Calculated properties

amorphous Ga-Zn-O with Ga:Zn = 1:5, Zn atom (bonded to 4 O; 3.31 Å from the defect) at interstitial H (charge -1; as H on metal; nearest metals Zn at 1.6 Å, Ga at 2.6 Å, Zn at 2.7 Å, Zn at 3.0 Å and Ga at 3.0 Å) by r²SCAN (remark: such values missed their lab check; a learned potential made the glass; usually not the lowest form at this charge; includes a lasting rearrangement of the glass) → C_Q(⁶⁷Zn) 16.0 MHz, quadrupolar asymmetry parameter η_Q 0.24